DFT results

Compound; Space group; Functional; ΔHf [eV/atom]
Sc2CoIn8; P4/mmm; r2SCAN; -0.30
Tl2Li2SeTe; P4mm; r2SCAN; -0.83